crystal & symmetry & method & electric field gradient (EFG) V$_{zz}$ at selenium nuclei [×10²¹ V/m²] & quadrupole asymmetry parameter for selenium \\
\hline
K$_3$VTe$_2$Se$_2$ & No. 42 & r2SCAN+rVV10 & -3.24 & 0.24 \\